DFT results

Q: What does DFT-PBEsol give for Ge3SSeTe (space group Cm)?
A: The cell volume per atom is 22.5 A^3/atom.